Calculated properties

[r2SCAN+rVV10] freestanding (1̄11)-oriented monoclinic HfO₂ (P21/c) thin film with a thickness of 5 cation layers, at -3% biaxial strain, bare (remark: not checked against measurements): σxx of the identically strained bulk (x ∥ 6.49 Å in-plane lattice vector, tensile > 0) = -14.52 GPa, tension-positive in-plane stress of the strain-matched bulk at right angles to the 6.49 Å cell edge = -16.70 GPa, abs(σxy) of the bulk at equal strain (x ∥ 6.49 Å cell edge, xy = film plane) = 1.98 GPa, in-plane surface stress τ in the direction of the 6.49 Å cell vector (positive in tension) = 3.73 N/m, surface stress ⊥ 6.49 Å cell edge (+ tensile, − compressive) = 5.55 N/m, magnitude of the surface shear stress along the 6.49 Å cell edge = 1.02 N/m